{"formula": "Pt(111), with a quarter layer of O in fcc hollows (2×2)", "case": "C atom (in C9H9O3Ru; bonded to 3 C and Ru; one of 2 alike) of the adsorbed product of the step Ru(dmbd)(CO)3 → C9H9O3Ru* + H* (Ru(dmbd)(CO)3 dissociates at a C-H bond of one of the diene's methyls; dmbd = 2,3-dimethylbutadiene), coverage 0.94 per nm²", "xc": "r2SCAN on r2SCAN+rVV10 geometries", "remark": "the program warned about the relaxation's electronic state; the product may have lower forms", "Bader charge of C (ground state) [e]": -0.12, "Bader charge of C (with the core hole, counting its charge) [e]": -1.21, "adsorbate's gain of Bader electrons with the core hole (which overstates the charge transfer)": 0.81, "range of the initial-state C 1s shifts over the like atoms (highest less lowest) [eV]": 0.17}
{"formula": "hydroxylated m-ZrO2(-111) slab with 4.5 bridge-bonded OH per nm² of surface", "case": "C atom (bonded to H, 2 C and Ru; one of 4 alike) of intact adsorbed tricarbonyl(1,3-cyclohexadiene)ruthenium, adsorbed at a surface density of 0.75 × 10¹⁴ per cm²", "xc": "r2SCAN on r2SCAN+rVV10 geometries", "Bader charge of C (ground state) [e]": -0.12, "Bader charge of C (with the core hole, counting its charge) [e]": -1.16, "adsorbate's gain of Bader electrons with the core hole (which overstates the charge transfer)": 0.08, "range of the initial-state C 1s shifts over the like atoms (highest less lowest) [eV]": 0.42}